Simulation summary

Within r2SCAN+D3(BJ), TaNbMo2S8 (Pm) (1/1 SL) is found to have an average distance from Nb to its 6 nearest neighbors of 2.450 angstrom and an average distance from Ta to its 6 nearest neighbors of 2.444 angstrom.